DFT results

CsS2Tb (R-3m) by r2SCAN → highest spin moment of any atom 5.809 Bohr magnetons
Al6As3P2Sb (P3m1), substitutional selenium on the arsenic site (site 3 of 3), 1 in 12 by PET-OMAD-S (machine-learned potential) → energy of substitution -0.40 eV
Ca2LaZn3 (P4/mmm), (110) surface, 10.2 Å film by WC → average DOS within approximately ±0.2 eV of the Fermi level 0.863 states/eV per atom
Au2Ca4Ge (R-3m), (0001) surface, 16.5 Å film by r2SCAN → mean distance to the closest neighbouring atom 3.084 angstrom, vertical distance between the film's topmost and bottommost nuclei 14.54 angstrom, smallest interatomic separation 3.072 angstrom
Cu2HgSSnTe3 (Cm), substitutional indium on the mercury site, 1 in 4 by SG4 → average DOS within approximately ±0.4 eV of the Fermi level 0.208 states/eV per atom
C3Mo2W4 (Cm), (010) surface, 18.0 Å film by r2SCAN+rVV10 → vacuum work function 4.64 eV
Rb3K5Pd4S4Se4 (P1) by sX-LDA → calculated E_gap 1.53 eV
Al6CuPt (Pmmm), substitutional silicon on the aluminum site (site 1 of 3), 1 in 24 by TM → average DOS within approximately ±0.4 eV of the Fermi level 0.342 states/eV per atom